[binary-encounter-Bethe (BEB) theory on Hartree-Fock orbitals with an ωB97M-V threshold] gaseous AlMe(NMe2)2, name: bis(dimethylamido)(methyl)aluminium (remark: not checked against measurements): electron-impact TICS at 8 eV = 0.0235 Å², electron-impact TICS at 10 eV = 0.495 Å², electron-impact TICS at 12 eV = 1.22 Å², electron-impact TICS at 15 eV = 2.95 Å², electron-impact TICS at 20 eV = 7.57 Å², electron-impact TICS at 30 eV = 14.5 Å²
[DFT (r2SCAN)] cubic InP [F-43m], Frank partial bounding an intrinsic stacking fault, b = 1/3⟨111⟩, line direction ⟨110⟩, stacking fault on (111), lowest-energy core structure found, dislocation dipole array with core separation 18 Å (remark: not checked against measurements): smallest bond angle in the indium-core dislocation structure = 90 °, maximum bond angle at the In core = 146 °, lower bound of the signed atomic volume change (Voronoi, vs. bulk) at the indium core = -6.0 %, most positive relative deviation of an atom's Voronoi cell volume from its bulk value at the In core = 23.2 %
[r2SCAN+rVV10] monoclinic (P21/c) ZrO2 with Ce on 6.25% of the cation sites, clamped to the polar phase's (001) plane at -2% biaxial strain, in its own lowest orientation, one quasi-random Zr30Ce2O64 cell: mean atomic charge of Ce from Bader analysis = 2.40 e, mean atomic charge of Zr from Bader analysis = 2.68 e, mean atomic charge of O from Bader analysis = -1.33 e
[DFT (r2SCAN)] cubic TiC, tin substitutional on titanium (remark: not checked against measurements): diagonal component of the isotropic elastic dipole tensor, P11 = P22 = P33 (positive for lattice expansion) = 10.5 eV
[LAK on r2SCAN geometries] amorphous multicomponent oxide with In, Ga and Zn cations in a mole ratio of 1:3:2, O atom (bonded to 1 Ga and 2 Zn; 2.78 Å from the defect) at an O vacancy holding one H (charge +1; as H on metal; the missing O was bonded to 3 Ga; nearest metals Ga at 1.7 Å, Ga at 2.0 Å, Ga at 2.2 Å, Ga at 3.5 Å and Ga at 3.5 Å) (remark: such values missed their lab check; a learned potential made the glass): ¹⁷O quadrupole coupling constant (C_Q) = 5.38 MHz
[r2SCAN+rVV10] W(110) (clean surface), tricarbonyl(2,3-dimethylbutadiene)ruthenium adsorbed, A = 1.13 nm² per cell: shortest distance from the molecule's C to the surface's W = 2.11 Å, shortest distance from the molecule's O to the surface's W = 2.12 Å, shortest distance from the molecule's Ru to the surface's W = 2.94 Å, largest C-O bond stretch on adsorption = 20 %, Bader charge of the adsorbate = -2.94 e
[RPBE//r2SCAN+rVV10] HF-covered Ge(100), 3.1 molecules/nm² adsorbed on the clean p(2×2) buckled-dimer reconstruction, removal of one surface atom as GeF2(g), surface area of 1.28 nm² per cell (remark: not checked against measurements; an upper bound): energy required for removal at the least strongly held site found, any ligands being taken from the surface = 2.05 eV
[LDA on r2SCAN+rVV10 geometries] freestanding (101)-oriented ZrO₂ thin film 10 cation layers thick, cut from the ferroelectric orthorhombic Pca2_1 phase, polar axis: c, adsorbates: none, face labels: as-cut polarization (remark: not checked against measurements): ΔE_bulk of the parent phase relative to the m-phase (P21/c) = 40.1 meV per cation